Simulation summary

Calculations on a Zn atom (bonded to 4 O; 3.15 Å from the defect) at an O vacancy (charge +2; the missing O was bonded to 2 In and 2 Zn; nearest metals In at 2.4 Å, Zn at 2.4 Å, In at 2.4 Å, Zn at 2.5 Å and Zn at 3.2 Å) in amorphous InGaZnO₄ cooled from the melt at 270 K/ps with DFT (r2SCAN) (remark: such values missed their lab check; a learned potential made the glass) yield a ⁶⁷Zn NQCC (C_Q) of 13.7 MHz and an asymmetry ηQ of the quadrupole coupling tensor of 0.50.